Simulation summary

a Nb adatom on Ru(0001) was studied in transition-state theory on RPBE with r²SCAN+rVV10's prefactor (remark: the same calculation in r2SCAN+rVV10 missed its lab check on barriers), where its jump rate per path along the easiest diffusion direction at 25 °C equals 22000 s⁻¹, its jump rate per path along the easiest diffusion direction at 100 °C equals 920000 s⁻¹, its jump rate per path along the easiest diffusion direction at 250 °C equals 6.6e+07 s⁻¹ and its jump rate per path along the easiest diffusion direction at 400 °C equals 7e+08 s⁻¹.
Within RPBE on r²SCAN geometries, the generalized stacking fault at half of the 1/6[11-2] displacement on (111) in a random fcc Cu₀.₉₁₇Al₀.₀₈₃ alloy (without segregation) (remark: not checked against measurements) is found to have a γ-surface energy of 135 mJ/m².
a polycrystalline fcc Rh interconnect line with a 0.5 nm nonconducting liner (trench twice as deep as wide, 295 K, diffuse walls, grains as long as the conductor is wide) was studied in r²SCAN + a Boltzmann-Landauer line model (remark: not checked against measurements; some of the line model's inputs missed their lab checks; the functionals differ widely on the bulk resistivity), where its normalized line resistance R/L for a 8 nm trench width equals 1260 Ω/μm, its normalized line resistance R/L for a 10 nm trench width equals 662 Ω/μm, its normalized line resistance R/L for a 15 nm trench width equals 219 Ω/μm, its normalized line resistance R/L for a 20 nm trench width equals 104 Ω/μm and its normalized line resistance R/L for a 50 nm trench width equals 11.8 Ω/μm.
Within transition-state theory on ωB97M-V//r²SCAN+rVV10, H2O adsorbed on a full inhibitor layer of acetic acid (bound by AcOH + OH* → C2H3O2* + H2O; 4.5 per nm²) on hydroxylated monoclinic ZrO2(-111), with 4.5 bridging OH per nm² (1.33 nm² cell, gas at 10 Pa) (remark: r2SCAN+rVV10 missed its lab check on layers' densities and losses) is found to have a log10 of the equilibrium site occupancy (fraction of sites) by the intact molecule at 250 °C, neglecting reactions of -0.9.
Within DFT-r2SCAN, O interstitial in a TiN(111)/monoclinic HfO₂(001)/TiN(111) stack (1.3 Å from the electrode's outer plane at interface 2, 6.3×10¹³ per cm²) (remark: one site in one model) is found to have an electrons donated by the defect to the electrode (Bader) of -0.72, an O–Ti bond length, the shortest bond of the O atom of 2.06 Å and an atoms-in-molecules (AIM) net charge on the oxygen atom of -1.42 e.
The reaction Ga(CH3)3(g) + H* → Ga(CH3)2* + CH4(g) (exchange with a surface group; the two bonds swap partners) at a surface Si atom on H-passivated Si(110) (1.25 nm² cell) was studied in RPBE//r²SCAN+rVV10 (remark: not checked against measurements), where its ΔE‡ relative to the adsorbed reactants equals 1.43 eV, its saddle-point energy relative to the reactant asymptote equals 1.67 eV, its reverse activation barrier E_a,r with respect to the adsorbed products equals 2.03 eV and its overall activation energy (maximum energy increase from any state to any later state, including desorption) equals 1.67 eV.
A silicon interstitial defect in h-BN [P6₃/mmc] was studied in DFT-HSE06 (remark: a lower state may be missing; the host's gap may be too narrow; this method missed its lab check), where its (2+/1+) thermodynamic transition level above the valence band edge equals 2.41 eV, its (2+/1+) thermodynamic transition level below the conduction band edge equals 3.11 eV, its (1+/0) thermodynamic transition level above the valence band edge equals 2.67 eV, its (1+/0) thermodynamic transition level below the conduction band edge equals 2.84 eV, its (0/1-) thermodynamic transition level above the valence band edge equals 3.96 eV and its (0/1-) thermodynamic transition level below the conduction band edge equals 1.55 eV.
Within DFT-r2SCAN, the Σ5 (310)[001] symmetric tilt grain boundary in fcc Al is found to have a shortest aluminum-aluminum distance of 2.57 Å.
Sn on In's site next to a vacancy of Zn in InGaZnO4 [P2/m] (Ga and Zn ordered in rows, charge 0, spin 1/2, on the In site with 6 O at a mean 2.19 Å, about C1 symmetry, nucleus: O with 1 Ga at 1.89 Å and 1 Zn at 1.99 Å, with the most spin) was studied in DD-PBE0 on HSE06 geometries (remark: this charge is never the stable one), where its ¹⁷O A_iso equals -45.2 MHz, its ¹⁷O axial hyperfine parameter b with A∥ = a + 2b equals -128 MHz, its eQV_zz/h at the ¹⁷O nucleus equals -14.0 MHz and its net spin within the atom's Voronoi cell equals 0.863 electrons.
1T-PtSe₂ monolayer, free-standing, with one top-side Se point vacancy and one Co atom (at the transition state for passing through) was studied in r²SCAN+rVV10, where its deformation energy of the sheet equals 1.92 eV.
gaseous RuMeCl3⁻ (anion of: trichloro(methyl)ruthenium) was studied in ωB97M-V//ωB97X-D3(BJ) (remark: a ground state's spin is unsure), where its ground-state spin multiplicity (2S + 1) equals 2.
Within DFT-PBEsol, the band of the O-H stretch of OH bonded to Mo and Zn (one mode per cell) at the reacting site after the step O-H* + MoO2Cl2 → O-MoO2Cl* + HCl on hydroxyl-covered wurtzite-type ZnO(0001) with 5.6 bridged OH groups per nm² (1.1 nm² cell) (remark: not checked against measurements; the slab has an unscreened polarization field; the product may have lower forms; rough, from few k-points) is found to have an integrated IR absorption intensity per cell, summed over both in-plane polarisations of 83 km/mol.
Within DD-r²SCAN, interstitial Pt in wurtzite GaN [P63mc] (net spin 0 μB at charge +4 and 1 μB at charge +3) (remark: one charge is never the lowest (negative U)) is found to have a (4+/3+) thermodynamic transition level above the valence band edge of 0.35 eV and a (4+/3+) thermodynamic transition level below the conduction band edge of 3.34 eV.
Within LAK on r²SCAN geometries, Sn-doped Ge (Fd-3m, 6.8×10²⁰ cm⁻³, 1.56 at.% substitutional Sn) (periodic array of neutral dopants, at the undoped r2SCAN lattice, no spin-orbit coupling, conduction band edge taken at L) (remark: not checked against measurements) is found to have a Γ-valley energy relative to the conduction band minimum in the undoped host of 0.032 eV, a doping-induced change in the conduction valley offset E_Γ − E_c of 0.010 eV, a height of the valley at 0.81 of the Γ-to-X distance above the bottom of the conduction band in the pure host of 0.301 eV and an energy shift upon doping of the conduction valley at 0.81 of the Γ–X distance, measured from the band edge of -0.017 eV.
atomic Ni adsorbed on Ni(111) was studied in rev-vdW-DF2 (remark: this method missed its lab check), where its formation energy relative to Ni(s) equals 1.17 eV.
Within RPBE at r²SCAN's lattice, a nitrogen interstitial defect in alpha-quartz SiO₂ (charge +1, C1 symmetry, local vibrational mode: the only one, mainly a stretch of O-N) (remark: its lab check passed, but had no case like this) is found to have a harmonic wavenumber of 1534 cm^-1.